Calculated properties

Within LAK on r²SCAN geometries, a Zn atom (bonded to 4 O; to 5 O without the defect; 3.84 Å from the defect) at an O vacancy (charge +2; the missing O was bonded to 2 In and 1 Zn; nearest metals In at 2.0 Å, In at 2.1 Å, Zn at 2.3 Å, Ga at 3.1 Å and Zn at 3.2 Å) in amorphous InGaZnO4 of low density (5.24 g/cm³) (remark: such values missed their lab check; a learned potential made the glass; includes a lasting rearrangement of the glass) is found to have a ⁶⁷Zn C_Q of -29.3 MHz. Within r²SCAN, a Zn atom (bonded to 4 O at 1.94 to 2.08 Å) (the higher in coupling of 2 such) in a-In-Zn-O (cation ratio In:Zn = 1:3) (defect-free quenched configuration #4) (remark: such values missed their lab check; a learned potential made the glass) is found to have a ⁶⁷Zn C_Q of 27.7 MHz and a ηQ of 0.47.